1. Na2MnTe3 (C2/m): r2SCAN+rVV10 mean Bader basin volume V_Bader of Na 10.1 Å^3, mean Bader basin volume V_Bader of Mn 12.6 Å^3, mean Bader basin volume V_Bader of Te 44.5 Å^3